First-principles data

With DFT-r2SCAN, we obtain for Cu8Au4Ge (space group Pmm2) a ΔHf of 0.0 eV per atom.
Calculations on Al2(SeO4)3 (space group R-3) with DFT-r2SCAN yield an electron effective mass of 0.63 m_e.